r²SCAN+D3(BJ) gives a sheet of AsSeCl [P21/m] (1 layer) an E_vac − E_VBM of 6.26 eV.

r²SCAN predicts that monoclinic Cd2OS (010) [Cm] (thickness t = 9.7 Å) has an E_vac − E_VBM of 5.88 eV.

HSE predicts that monoclinic SrSbS2I (010) [P21/m] (thickness t = 10.5 Å) has an E_vac − E_VBM of 5.75 eV.

HSE predicts that a (100) surface slab of ordered Hf0.5Zr0.5SnS4 (approx. thickness 12 Å, Se instead of the outermost S) has an E_vac − E_VBM of 6.26 eV.

MS-PBEl predicts that cubic Rb3Bi (110) (thickness t = 15.8 Å) has an E_vac − E_VBM of 2.38 eV.

WC predicts that rhombohedral InSnBr3 (0001) [R-3] (thickness t = 14.2 Å) has an E_vac − E_VBM of 4.96 eV.

Experimentally, CaF2 (Fm-3m) has an ionisation energy of 11.96 eV (printed as work function, counted from valence band top). HISS gives the (311) surface of CaF2 [Fm-3m] (8.2 Å film) an E_vac − E_VBM of 9.34 eV.

GGA-PBEsol gives tetragonal Cs2TeI4 (101) [I4/mmm] (thickness t = 12.9 Å) an E_vac − E_VBM of 4.95 eV.

HSE12+SOC predicts that the (11-20) surface of Mg2Zn3S4Te [R3m] (5.9 Å film) has an E_vac − E_VBM of 6.30 eV.

HSEsol+SOC predicts that orthorhombic ordered Si0.5Sn0.5 (100) [Pmna] (slab thickness 4.2 Å, H-passivated) (remark: doubtful: this k-mesh is coarse for a metal) has an E_vac − E_VBM of 5.34 eV.

TM gives monoclinic CaHOAt (010) [C2/m] (thickness t = 8.3 Å) an E_vac − E_VBM of 5.58 eV.

HISS gives a neutral v_S center (next to 1 Nb and 2 V) in a sheet of VMoNbS6 (27-atom simulation cell) (remark: doubtful: the k-points may have missed a band edge, or a crossing of bands) an E_vac − E_VBM of 6.48 eV.